Q: What does r²SCAN give for phosphorus replacing nitrogen next to boron replacing gallium in wurtzite GaN (space group P6_3mc, hexagonal) (charge 0, Cs symmetry, local vibrational mode: the 6th highest of 7, in a phonon gap) (remark: its lab check passed, but had no case like this)?
A: The harmonic vibrational frequency shift on substituting ¹⁰B for the defect's ¹¹B is 4.0 1/cm.